Calculated properties

When the reaction OH* + BuPO3H2 → O2P(OH)Bu* + H2O (BuPO3H2 = butylphosphonic acid) on amorphous Ta2O5 with 4.7 OH/nm² (1.27 nm² cell, gas at 10 Pa) is calculated with transition-state theory on HSE06-D3(BJ)//r2SCAN+rVV10 (remark: r2SCAN+rVV10 missed its lab check on sticking probabilities; a higher saddle may lie on the way; a lower path may exist; one patch of a glass that a learned potential made; the slab has a lower form; with estimated vibrations), the Arrhenius activation energy of the reaction from the adsorbed state (250 °C) is 0.15 eV, the log10 of the rate constant of the reaction from the adsorbed state in s⁻¹ (250 °C) is 12.2, the log10 of the reverse rate constant in s⁻¹ (250 °C) is 12.3 and the log10 of the reaction probability per collision (250 °C) is 0.0.
We ran transition-state theory on rev-vdW-DF2//r2SCAN+rVV10 on the reaction MoCl5 → MoCl4* + Cl* at a full inhibitor layer of butylphosphonic acid (bound by BuPO3H2 → PC4H10O3* + ½ H2; 5.4 per nm²) on clean W(110) surface (1.48 nm² cell, gas at 10 Pa) (remark: not checked against measurements; an unconfirmed saddle; each molecule is taken to wait as the bound ion; the adsorbed precursor is ionized, so this holds only at about one per cell; with estimated vibrations) and found that its Arrhenius activation energy of the reaction from the adsorbed state (400 °C) is 1.24 eV, its log10 of the rate constant of the reaction from the adsorbed state in s⁻¹ (400 °C) is 2.1 and its log10 of the forward rate per site in s⁻¹, ignoring the reverse reaction (400 °C) is 1.0.
When the reaction HfCl4 → HfCl3* + Cl* at a full inhibitor layer of aniline (bound by aniline → C6H6N* + ½ H2; 1.9 per nm²), less one molecule per cell, on clean Ru(0001) surface (1.57 nm² cell, gas at 10 Pa) is calculated with transition-state theory on r2SCAN+rVV10 (remark: not checked against measurements; with estimated vibrations), the Arrhenius activation energy of the reaction from the adsorbed state (250 °C) is 0.65 eV, the log10 of the prefactor of the reaction from the adsorbed state in s⁻¹ (250 °C) is 13.1, the log10 of the rate constant of the reaction from the adsorbed state in s⁻¹ (250 °C) is 6.9, the log10 of the reverse rate constant in s⁻¹ (250 °C) is 11.0 and the log10 of the forward rate per site in s⁻¹, ignoring the reverse reaction (250 °C) is 4.1.
We ran transition-state theory on r2SCAN+rVV10 on the reaction O-H* + Mo(NMe2)4 → O-Mo(NMe2)3* + HNMe2 (Mo(NMe2)4 = tetrakis(dimethylamido)molybdenum) at a full inhibitor layer of (dimethylamino)trimethylsilane (bound by SiMe3(NMe2) + H* → SiC3H9* + C2H7N; 2.8 per nm²) on amorphous SiO2 with 4.1 OH per nm² (1.45 nm² cell, gas at 10 Pa) (remark: not checked against measurements; from a constrained structure, not a true saddle; one patch of a glass that a learned potential made; the slab has a lower form; with estimated vibrations) and found that its Arrhenius activation energy of the reaction from the adsorbed state (250 °C) is 2.41 eV, its log10 of the prefactor of the reaction from the adsorbed state in s⁻¹ (250 °C) is 9.9, its log10 of the rate constant of the reaction from the adsorbed state in s⁻¹ (250 °C) is -13.4, its log10 of the reverse rate constant in s⁻¹ (250 °C) is 5.4 and its log10 of the reaction probability per collision (250 °C) is -28.2.
When the reaction O-H* + HfCp(NMe2)3 → O-Hf(C5H5)(NMe2)2* + HNMe2 (HfCp(NMe2)3 = (cyclopentadienyl)tris(dimethylamido)hafnium) at a full inhibitor layer of aniline (bound by aniline + OH* → C6H6N* + H2O; 4.2 per nm²), less one molecule per cell, on amorphous HfO2 with 6.7 OH/nm² (1.19 nm² cell, gas at 10 Pa) is calculated with transition-state theory on r2SCAN+rVV10 (remark: not checked against measurements; a surface atom is drawn up, over an unknown barrier; an unconfirmed saddle; one patch of a glass that a learned potential made; with estimated vibrations), the Arrhenius activation energy of the reaction from the adsorbed state (250 °C) is 1.61 eV, the log10 of the prefactor of the reaction from the adsorbed state in s⁻¹ (250 °C) is 10.3, the log10 of the rate constant of the reaction from the adsorbed state in s⁻¹ (250 °C) is -5.3, the log10 of the reverse rate constant in s⁻¹ (250 °C) is 11.3 and the log10 of the reaction probability per collision (250 °C) is -17.6.
We ran transition-state theory on r2SCAN+rVV10 on the reaction N-H* + MoCl5 → N-MoCl4* + HCl at a full inhibitor layer of benzenethiol (bound by PhSH + NH2* → C6H5S* + NH3; 3.4 per nm²), less one molecule per cell, on a-Si3N4 slab terminated by NH2 (4.3 nm⁻²) and NH (4.3 nm⁻²) (1.16 nm² cell, gas at 10 Pa) (remark: not checked against measurements; from a constrained structure, not a true saddle; its edge-sharing tetrahedra may be unusually reactive; one patch of a glass that a learned potential made; the slab has a lower form; with estimated vibrations) and found that its Arrhenius activation energy of the reaction from the adsorbed state (400 °C) is 0.50 eV, its log10 of the prefactor of the reaction from the adsorbed state in s⁻¹ (400 °C) is 13.2, its log10 of the rate constant of the reaction from the adsorbed state in s⁻¹ (400 °C) is 9.5 and its log10 of the reaction probability per collision (400 °C) is -0.6.
We ran transition-state theory on HSE06-D3(BJ)//r2SCAN+rVV10 on the reaction [C2H3O2]* + Mo(PhEt)2 → [C2H3O2]Mo(PhEt)* + PhEt (Mo(PhEt)2 = bis(ethylbenzene)molybdenum) at a full inhibitor layer of acetic acid (bound by AcOH + OH* → C2H3O2* + H2O; 5.4 per nm²), less one molecule per cell, on amorphous Al2O3 with 7.2 OH/nm² (1.11 nm² cell, gas at 10 Pa) (remark: not checked against measurements; a higher saddle may lie on the way; an unconfirmed saddle; one patch of a glass that a learned potential made; the reference layer relaxed to a lower form; the slab has a lower form; with estimated vibrations) and found that its Arrhenius activation energy of the reaction from the adsorbed state (250 °C) is 1.63 eV, its log10 of the rate constant of the reaction from the adsorbed state in s⁻¹ (250 °C) is -2.4 and its log10 of the reaction probability per collision (250 °C) is -15.3.
We ran transition-state theory on optB88-vdW//r2SCAN+rVV10 on the reaction Hf(NMe2)4 → C8H23HfN4* + H* (by C-H scission; Hf(NMe2)4 = tetrakis(dimethylamido)hafnium) at a full inhibitor layer of ethanol (bound by EtOH → C2H5O* + ½ H2; 5.4 per nm²) on bare Co(0001) (1.47 nm² cell, gas at 10 Pa) (remark: not checked against measurements; an unconfirmed saddle; the inhibitors move aside, over an unknown barrier; with estimated vibrations) and found that its Arrhenius activation energy of the reaction from the adsorbed state (250 °C) is 1.82 eV, its log10 of the rate constant of the reaction from the adsorbed state in s⁻¹ (250 °C) is -7.6, its log10 of the reverse rate constant in s⁻¹ (250 °C) is 10.7 and its log10 of the reaction probability per collision (250 °C) is -19.5.
We ran transition-state theory on optB88-vdW//r2SCAN+rVV10 on the reaction [C2H3O2]* + Mo(MeCp)(CO)2(NO) → [C2H3O2]Mo(MeCp)(CO)(NO)* + CO (Mo(MeCp)(CO)2(NO) = dicarbonyl(methylcyclopentadienyl)(nitrosyl)molybdenum) at a full inhibitor layer of acetic acid (bound by AcOH → C2H3O2* + ½ H2; 5.6 per nm²) on clean (100) surface of TiN (1.78 nm² cell, gas at 10 Pa) (remark: not checked against measurements; a higher saddle may lie on the way; an unconfirmed saddle; other bonds change too; with estimated vibrations) and found that its Arrhenius activation energy of the reaction from the adsorbed state (250 °C) is 2.15 eV, its log10 of the rate constant of the reaction from the adsorbed state in s⁻¹ (250 °C) is -10.3, its log10 of the reverse rate constant in s⁻¹ (250 °C) is 9.7 and its log10 of the reaction probability per collision (250 °C) is -23.4.
When the reaction RuO4 → RuO3* + O* at a full inhibitor layer of 1,2,4-triazole (bound by triazole → C2H2N3* + ½ H2; 5.4 per nm²), less one molecule per cell, on clean Cu(111) surface (1.48 nm² cell, gas at 10 Pa) is calculated with transition-state theory on r2SCAN+rVV10 (remark: not checked against measurements; an unconfirmed saddle; the inhibitors move aside, over an unknown barrier; with estimated vibrations), the Arrhenius activation energy of the reaction from the adsorbed state (250 °C) is 0.77 eV, the log10 of the prefactor of the reaction from the adsorbed state in s⁻¹ (250 °C) is 13.2, the log10 of the rate constant of the reaction from the adsorbed state in s⁻¹ (250 °C) is 5.8, the log10 of the reverse rate constant in s⁻¹ (250 °C) is 10.7 and the log10 of the forward rate per site in s⁻¹, ignoring the reverse reaction (250 °C) is 4.2.